Simulation summary

Q: What does HSE06 at r²SCAN's lattice give for interstitial Si in beta-Si3N4 (charge state +1, S6 symmetry)?
A: The mean distance from Si to 6 N neighbours (for the defect's Si) is 2.520 Å.